DFT results

formula	system	method	remark	quadrupole coupling C_Q of ¹⁷O [MHz]	field-gradient asymmetry η
amorphous InGaZnO4	O atom (bonded to 2 Ga and 1 Zn; 2.69 Å from the defect) at interstitial H (charge -1; as H on metal; nearest metals Ga at 1.6 Å, Zn at 2.0 Å, Ga at 2.8 Å, In at 3.0 Å and Ga at 3.3 Å)	r2SCAN	such values missed their lab check; a learned potential made the glass; usually not the lowest form at this charge; includes a lasting rearrangement of the glass	5.35	0.26